First-principles data

When BaMgSn2O6 in R3, #146 is calculated with MACE-MPA-0 (machine-learned potential), the enthalpy of formation is -2.20 eV per atom.
We ran PET-OMAD-S (machine-learned potential) on Cd4SiGe3N8 in P-4 and found that its enthalpy of formation is -0.24 eV per atom.
When W4AlGeC2 in P-6m2, #187 is calculated with r²SCAN, the enthalpy of formation is 0.11 eV per atom.
When CoSnF6 in R-3, #148 is calculated with RPA@r2SCAN, the enthalpy of formation is -2.47 eV per atom.
We ran GGA-PBEsol on AgCd2InS4 in I-42m and found that its enthalpy of formation is -0.52 eV per atom.
When HfMoW2Si4 in Pmmm, #47 is calculated with r2SCAN+SOC, the enthalpy of formation is 0.04 eV per atom.
When AgCu2Al in P4/mmm, #123 is calculated with LDA, the enthalpy of formation is -0.11 eV per atom.
We ran r2SCAN+D3(BJ) on ZrSn2PtSe8 in P2/m, #10 and found that its enthalpy of formation is -0.67 eV per atom.
We ran vdW-DF-cx on MnAuZn6 in P4/mmm, #123 (ferromagnetic configuration) (remark: doubtful: it includes the strain energy of another functional's geometry) and found that its enthalpy of formation is -0.06 eV per atom.
When BaYGe2 in Cmcm, #63 is calculated with HSE (remark: doubtful: it includes the strain energy of another functional's geometry), the enthalpy of formation is -0.74 eV per atom.
We ran SevenNet-l3i5 (machine-learned potential) on Ag2CaSnO4 in P2/m, #10 and found that its enthalpy of formation is -1.33 eV per atom.
When Mg2B3 in C2/m, #12 is calculated with rSCAN (remark: doubtful: the cell's symmetry or starting geometry may have kept it from a lower structure), the enthalpy of formation is 0.55 eV per atom.
When CSe2 in P42/mnm, #136 (P42/mnm symmetry prior to optimization) is calculated with r2SCAN+D3(BJ), the enthalpy of formation is 0.68 eV per atom.
We ran LDA on UCo2Ni2In in C2221 (remark: doubtful: it includes the strain energy of another functional's geometry) and found that its enthalpy of formation is -0.18 eV per atom.
We ran r²SCAN on CrNi2Ga in P4/mmm, #123 and found that its enthalpy of formation is -0.19 eV per atom.
When Cs2MnF4 in I4/mmm, #139 is calculated with OFR2 (remark: doubtful: it includes the strain energy of another functional's geometry), the enthalpy of formation is -2.64 eV per atom.
When ordered Mg2Zr0.5Ti0.5O4 in P-1, #2 is calculated with r2SCAN-L (remark: doubtful: it includes the strain energy of another functional's geometry), the enthalpy of formation is -3.05 eV per atom.
When Ti4InSiN2 in P-6m2 is calculated with optB88-vdW (remark: doubtful: it includes the strain energy of another functional's geometry), the enthalpy of formation is -1.24 eV per atom.
When MoReSe4 in P21/m, #11 is calculated with LDA (remark: doubtful: it includes the strain energy of another functional's geometry), the enthalpy of formation is -0.46 eV per atom.
We ran GAM on CsAgBr2I in I4/mmm, #139 and found that its enthalpy of formation is -0.92 eV per atom.
We ran GGA-PBEsol on GdAu2Mg in Fm-3m and found that its enthalpy of formation is -0.75 eV per atom.
When Mg6S5Te in C2 is calculated with LDA (remark: doubtful: it includes the strain energy of another functional's geometry), the enthalpy of formation is -1.31 eV per atom.
We ran HSE on Ni4Cu3 in I4/mmm, #139 (remark: doubtful: it includes the strain energy of another functional's geometry) and found that its enthalpy of formation is 0.06 eV per atom.
We ran LDA on nevskite (BiSe) and found that its enthalpy of formation is -0.27 eV per atom. In experiments on BiSe (P-3m1), the formation enthalpy is -44 kJ/mol (298.15 K, solution calorimetry).